Q: What does r²SCAN+rVV10 give for a Nb5Si3(100)/KCl(100) junction (remark: this method failed a lab check: work of separation)?
A: The work of separation is 0.767 J/m^2.

Experiment gives the interface of SiO2 with ZnS a valence band offset of 2.8 eV (ZnS's edge is the higher, (111) face).
Task: estimate the r²SCAN+rVV10 with HSE06 band edges result for the cubic ZnS(100)/SiO2(001) (I-42d) interface, fit 2.
Answer: valence band offset Ev(ZnS) − Ev(SiO2) 2.11 eV and conduction band offset Ec(ZnS) − Ec(SiO2) -2.31 eV

Task: estimate the DFT-r2SCAN result for TiVWB6 [P-6m2].
Answer: shear modulus 230 GPa and E 545 GPa

Task: estimate the r²SCAN+rVV10 with HSE06 band edges result for the CdF2(110)/AuBr(001) interface.
Answer: valence band offset Ev(CdF2) − Ev(AuBr) -3.12 eV and conduction band offset Ec(CdF2) − Ec(AuBr) -0.400 eV

Q: What does r²SCAN+rVV10 with HSE06 band edges give for the BeF2(10-11)/ScF3(110) interface?
A: The valence band offset Ev(BeF2) − Ev(ScF3) is -0.174 eV and the conduction band offset Ec(BeF2) − Ec(ScF3) is 2.10 eV.

Task: estimate the r²SCAN+rVV10 result for a GaAs(110)/tetragonal GeO2(110) junction.
Answer: work of separation 0.638 J/m^2, minimum distance across the interface d_min 1.93 angstrom and interface dipole Δ -1.56 eV

Task: estimate the DFT-r2SCAN result for a CdTa/amorphous HfO2 stack (remark: a learned potential made the glass).
Answer: separated-electrode WF 3.83 eV and work per unit area to separate the interface without relaxation 0.933 J/m^2

Task: estimate the r²SCAN+rVV10 with HSE06 band edges result for Fm-3m RbI(100) on Pm-3m Sr3BiN(100).
Answer: valence band offset Ev(RbI) − Ev(Sr3BiN) -4.20 eV and conduction band offset Ec(RbI) − Ec(Sr3BiN) -0.317 eV